Computed values

| Crystal | System | Theory | Remark | Result |
|---|---|---|---|---|
| reaction Mo(N(CH3)2)* + O* → Mo(CH3NCH2)* + OH* on Mo(321) | - | harmonic transition-state theory on optB88-vdW//rev-vdW-DF2 | the same calculation in rev-vdW-DF2 missed its lab check on barriers | base-10 logarithm of the per-site forward rate constant in s⁻¹ at 200 °C and unit coverages -0.1; base-10 logarithm of the per-site forward rate constant in s⁻¹ at 300 °C and unit coverages 2.0; base-10 logarithm of the per-site forward rate constant in s⁻¹ at 400 °C and unit coverages 3.5; lg(k_rev/s⁻¹) at 300 °C, site-normalised, unit coverages 2.8 |
| gas-phase reaction Ru(acac)3 + NH3 → Ru(NH2)(acac)2 + Hacac | acac: acetylacetonato | ωB97M(2)//PBE0-D3(BJ) | not checked against measurements; the saddle lies below the separated products; a lower saddle may have been missed; the barrier from the reactants' complex may be much higher | enthalpy of activation at 298 K (one step, relative to separated reactants) 111.2 kJ mol⁻¹ |
| Co(0001) precovered with one monolayer of H in threefold fcc hollows | reaction HfCl4 → HfCl3* + Cl*, 0.84 nm² surface unit cell | r²SCAN+rVV10 | this method missed its lab check on barriers; a higher saddle may lie on the way | activation barrier from the adsorbed state 0.67 eV; saddle-point energy relative to the isolated reactants 0.18 eV |
| Mo2(O2CCF3)4 sublimation | molecular crystal, space group P-1, Z = 1 in the primitive cell | r²SCAN+rVV10//rev-vdW-DF2 | the same calculation in rev-vdW-DF2 missed its lab check on differences between like compounds | sublimation energy excluding zero-point and thermal contributions 168.0 kJ mol⁻¹; ΔH_sub(298 K) 161.5 kJ mol⁻¹ |